Simulation summary

Q: What does MACE-MPA-0 (machine-learned potential) give for a (010)-oriented Li2GaAlO4 surface (C2/m, monoclinic) (d_slab = 7.2 Å)?
A: The surface energy per unit area is 1.6 J/m².

Q: What does LDA give for a (11-20)-oriented AlNbN2 surface (R-3m, rhombohedral) (d_slab = 4.3 Å) (remark: doubtful: it includes the strain energy of another functional's geometry)?
A: The surface energy per unit area is 3.2 J/m².

Task: estimate the SevenNet-l3i5 (machine-learned potential) result for a (010)-oriented MnP-type cobalt arsenide surface (d_slab = 5.2 Å).
Answer: surface energy per unit area 1.1 J/m²

In the lab, Fe (δ, Im-3m) shows a mean surface energy of 2.08 J/m² (at the melting point).
Q: What does LDA give for the (111) facet of Fe (iron) (Fm-3m, cubic) (d_slab = 15.7 Å) (remark: doubtful: it includes the strain energy of another functional's geometry)?
A: The surface energy per unit area is 3.3 J/m².

Q: What does GGA-PBEsol give for a (001)-oriented RhCo surface (C2/m, monoclinic) (d_slab = 3.9 Å)?
A: The surface energy per unit area is 2.6 J/m².

Task: estimate the SevenNet-0 (machine-learned potential) result for a (10-10)-oriented L11 NiCu surface (R-3m, rhombohedral) (d_slab = 4.2 Å).
Answer: surface energy per unit area 1.7 J/m²

Task: estimate the GGA-PBEsol result for a (10-10)-oriented Na2LiGa3S3Se3 surface (P31m, trigonal) (d_slab = 5.6 Å) (remark: doubtful: it includes the strain energy of another functional's geometry).
Answer: surface energy per unit area 0.2 J/m²

Measurements on Ag (Fm-3m) find a mean surface energy of 1.14 J/m² (crystal-vapour).
Q: What does GGA-PBEsol give for the (0001) facet of Ag (silver) (R-3m, rhombohedral) (d_slab = 7.3 Å) (remark: doubtful: it includes the strain energy of another functional's geometry)?
A: The surface energy per unit area is 1.0 J/m².

Task: estimate the GGA-PBE result for a (0001)-oriented A-type scandium oxide surface (d_slab = 16.7 Å) (remark: doubtful: it includes the strain energy of another functional's geometry).
Answer: surface energy per unit area 0.4 J/m²

Q: What does PET-OMat-S (machine-learned potential) give for a (010)-oriented Ti2CN surface (C2/m, monoclinic) (d_slab = 6.0 Å)?
A: The surface energy per unit area is 3.0 J/m².

Q: What does GGA-PBE give for the (10-10) surface of FePd (R-3m) (6.3 Å film)?
A: The surface energy per unit area is 1.6 J/m².

Task: estimate the rev-vdW-DF2 result for the (11-20) surface of MoP (P-6m2) (8.1 Å film) (remark: doubtful: it includes the strain energy of another functional's geometry).
Answer: surface energy per unit area 2.8 J/m²

Q: What does optB86b-vdW give for the (110) surface of rock-salt InN (Fm-3m) (6.6 Å film) (remark: doubtful: it includes the strain energy of another functional's geometry)?
A: The surface energy per unit area is 1.7 J/m².

Q: What does MACE-MPA-0 (machine-learned potential) give for a (11-20)-oriented CoPd surface (P-6m2, hexagonal) (d_slab = 9.3 Å)?
A: The surface energy per unit area is 1.6 J/m².

Task: estimate the GGA-PBEsol result for a (11-20)-oriented Al2CS surface (R-3m, rhombohedral) (d_slab = 9.6 Å) (remark: doubtful: it includes the strain energy of another functional's geometry).
Answer: surface energy per unit area 1.7 J/m²

Q: What does MEAM (force field) give for the (110) surface of AlN (F-43m) (15.6 Å film)?
A: The surface energy per unit area is 1.8 J/m².

Task: estimate the optB86b-vdW result for a (010)-oriented BaNCSCl surface (P2_1/m, monoclinic) (d_slab = 6.9 Å) (remark: doubtful: it includes the strain energy of another functional's geometry).
Answer: surface energy per unit area 0.5 J/m²

Task: estimate the PW91 result for the (010) surface of TiGeO4 (Cmmm) (9.6 Å film) (remark: doubtful: it includes the strain energy of another functional's geometry).
Answer: surface energy per unit area 1.0 J/m²

Task: estimate the TPSS result for a (110)-oriented Na2PtH6 surface (Fm-3m, cubic) (d_slab = 10.2 Å) (remark: doubtful: it includes the strain energy of another functional's geometry).
Answer: surface energy per unit area 0.2 J/m²

Task: estimate the rev-vdW-DF2 result for the (11-20) surface of CaGe2 (P-3m1) (10.1 Å film) (remark: doubtful: it includes the strain energy of another functional's geometry).
Answer: surface energy per unit area 0.9 J/m²

Q: What does LDA give for a (100)-oriented FeCoNi surface (Imm2, orthorhombic) (d_slab = 6.0 Å)?
A: The surface energy per unit area is 3.0 J/m².

Task: estimate the r2SCAN+rVV10 result for a (010)-oriented ordered Hf0.5Ti0.5N surface (Pmmn, orthorhombic) (d_slab = 6.6 Å) (remark: doubtful: it includes the strain energy of another functional's geometry).
Answer: surface energy per unit area 1.9 J/m²

Q: What does PET-OMat-S (machine-learned potential) give for the (001) surface of HfPdSi (Pnma) (7.6 Å film)?
A: The surface energy per unit area is 2.1 J/m².

Q: What does PET-OMat-S (machine-learned potential) give for a (101)-oriented SrNi2Ge2 surface (I4/mmm, tetragonal) (d_slab = 11.5 Å)?
A: The surface energy per unit area is 0.9 J/m².